{"formula": "CsBa2TaNb2O10", "sg": "P4/mmm, #123", "xc": "r2SCAN meta-GGA", "bulk modulus [GPa]": 96}
{"formula": "Mo3Ge2Si4", "sg": "I4/mmm, #139", "xc": "r2SCAN meta-GGA", "bulk modulus [GPa]": 202}